Computed values

We ran r2SCAN+rVV10 on NH3 adsorbed on a full inhibitor layer of bis(dimethylamino)dimethylsilane (bound by SiMe2(NMe2)2 → SiC6H17N2* + ½ H2; 1.9 per nm²) on bare Ru(0001) (1.57 nm² cell) (remark: the reference surface relaxed to a lower form) and found that its shortest distance from the molecule's N to the surface's Ru is 2.22 angstrom and its net charge of the adsorbed molecule by Bader charge analysis is 0.09 e.